DFT results

amorphous In-Ga-Zn oxide (In:Ga:Zn = 1:4:1), O atom (bonded to 2 Ga and 1 Zn; 3.42 Å from the defect) at an O vacancy holding two H (charge 0; as two H on metals; the missing O was bonded to 2 Ga and 1 Zn; nearest metals Ga at 1.8 Å, Ga at 2.4 Å, Zn at 2.6 Å, Ga at 3.0 Å and Ga at 3.6 Å) | r²SCAN (remark: such values missed their lab check; a learned potential made the glass; includes a lasting rearrangement of the glass) | ¹⁷O quadrupole coupling C_Q (eQV_zz/h) 5.07 MHz | asymmetry η<sub>Q</sub> of the quadrupole coupling tensor 0.85
a-In-Ga-O (cation ratio In:Ga = 1:2), O atom (neighbours Ga at 1.87 Å (which has 4 O), In at 2.11 Å (5 O), In at 2.19 Å (6 O); 2.53 Å from the defect) at an O vacancy (charge +2; the missing O was bonded to 3 Ga; nearest metals Ga at 1.9 Å, Ga at 2.2 Å, Ga at 2.6 Å, In at 2.8 Å and Ga at 3.1 Å) | r²SCAN (remark: such values missed their lab check; a learned potential made the glass; includes a lasting rearrangement of the glass) | ¹⁷O quadrupole coupling C_Q (eQV_zz/h) 4.44 MHz | asymmetry η<sub>Q</sub> of the quadrupole coupling tensor 0.18